First-principles data

Calculations on Tl2PbBr4 (C2/m) (-1.2% uniaxial strain along [100]) with GLLB-SC yield an electron band mass of 0.36 m_0.
With LDA, we obtain for tetragonal Rb<sub>2</sub>CaH<sub>4</sub> (#139) an electron band mass of 0.73 m_0.